Simulation summary

| formula | symmetry | system | functional | remark | result |
|---|---|---|---|---|---|
| PtNi₂ | - | (010) film, about 11 Å thick, with Fe for the outermost Ni | DFT-r2SCAN | - | density of electronic states g(E) within roughly 0.2 eV on either side of the Fermi level 0.904 states/eV per atom; spin polarization around the Fermi energy -76.99 %; largest atomic spin magnetic moment 3.414 μB |
| TaNbFe2B2 | Amm2 | neutral Nb vacancy, 30-atom cell, from the pure elements | DFT-PBEsol | - | E_form 4.92 eV |
| La₅PSe₄ | I4/mmm | (110)-oriented surface, 9.0 Å film | DFT-HSE06 | - | density of electronic states g(E) within roughly 0.2 eV on either side of the Fermi level 0.341 states/eV per atom |
| Ag₂AsSe₃ | Imm2 | (010)-oriented surface, 12.0 Å film | DFT-HSE06 | doubtful | electron work function 5.56 eV |
| NpCl3 | P63/m | (0001) surface, 8.4 Å film | DFT-PBEsol | - | surface energy γ 0.26 J/m² |
| La2YNi | P4mm | - | DFT-PBEsol | - | K0 39 GPa |
| NiSn₂ | Pnma | (100)-oriented surface, 10.1 Å film | MACE-MPA-0 (machine-learned potential) | - | surface energy γ 0.72 J/m² |
| HfTiZrNi₄Si₄ | Imm2 | - | DFT-HSE06 | - | polycrystalline shear wave velocity 4.012 km/s; Debye temperature ΘD from the average sound velocity 555.8 K |
| Hf₂MnIr | P4/mmm | substitutional Ni impurity at the Ir site (NiIr), 1 in 8 | DFT-HSE06 | doubtful: it includes the strain energy of another functional's geometry | energy of substitution 1.56 eV |
| Ag₂AlTe₃ | Cc | substitutional Sb impurity at the Te site (SbTe) (site 3 of 3), 1 in 18 | MGGAC | doubtful: the cells may differ in a second way, such as a distortion that only some of them made, so their differences needn't come from the stated change | density of electronic states g(E) within roughly 0.4 eV on either side of the Fermi level 0.278 states/eV per atom |
| In₂SbSe | P4/mmm | (110)-oriented surface, 11.9 Å film | BEEF-vdW | doubtful: it includes the strain energy of another functional's geometry | surface energy γ 0.23 J/m² |
| ordered GeS₀.₂₅Se₀.₇₅ | P2₁/m | sheet, 1 layer | sX-LDA | - | EA 3.47 eV |
| Zn₆Se₅Te | P3m1 | substitutional Cl impurity at the Se site (ClSe) (site 1 of 5), 20% Cl | DFT-HSE06 | doubtful: the moment doesn't fit the electron count, so bands are partly filled on this k-mesh | computed gap between the highest occupied and lowest unoccupied levels 0.000 eV; M_tot per cell 0.778 μB; largest atomic spin magnetic moment 0.254 μB |
| HfNAt | - | substitutional O impurity at the N site (ON) in a sheet, 1 in 8 | DFT-r2SCAN | doubtful | energy of substitution -1.50 eV |
| Pt5Al | P-62m | (10-10) surface, 12.4 Å film | TASK | - | electron work function 5.01 eV |
| Ca₂LaYGa₄Si₃Ge | Cm | - | DFT-r2SCAN | - | density of electronic states g(E) within roughly 0.4 eV on either side of the Fermi level 0.336 states/eV per atom; mixing energy relative to Ca₂LaYGa₄Si₄ and Ca₂LaYGa₄Ge₄ in the C2/m structure 2.394 meV atom⁻¹ |
| Ni₄CuAl₃ | P4/mmm | - | DFT-PBEsol | - | K0 179 GPa |
| Pd₅Zn₂Al | I4/mmm | - | DFT-HSE06 | - | computed Eg 0.00 eV |
| ordered MgBr₀.₅I₁.₅ | Pm | - | r2SCAN+D3(BJ) | - | a 6.807 angstrom; lattice parameter b 4.084 angstrom; c-axis lattice parameter 7.048 angstrom |
| ilmenite-type nickel titanate | - | substitutional Pb impurity at the Ti site (PbTi), 1 in 8 | DFT-HSE06 | not the ground state | computed largest energy gap near the Fermi level 3.794 eV; computed gap between the highest occupied and lowest unoccupied levels 3.794 eV; M_tot per cell 16 μB; largest atomic spin magnetic moment 1.742 μB |
| ordered SnS₁.₂₅Te₀.₇₅ | P3m1 | - | HSE06+D3(BJ) | - | density of electronic states g(E) within roughly 0.4 eV on either side of the Fermi level 0.171 states/eV per atom |
| H₄CdCN₂OCl₂ | P-1 | substitutional Se impurity at the Cl site (SeCl) (2-fold site), 1 in 8 | rVV10 | doubtful: the cell isn't fully relaxed | M_tot per cell 1 μB; largest atomic spin magnetic moment 0.412 μB |
| In₅Ge | - | (010) film, about 8 Å thick, with Al for the outermost In | DFT-HSE06 | - | electron work function 4.15 eV |
| InGa3Te3S | P3m1 | neutral Ga vacancy (site 2 of 3), 32-atom cell | DFT (LDA) | doubtful | M_tot per cell 0.000 μB; largest atomic spin magnetic moment 0.000 μB |